First-principles data

We ran r2SCAN meta-GGA on Au4Pd4Zr(301) (space group I4/mmm) and found that its adsorption energy of intact H2S (r²SCAN) is -0.82 eV.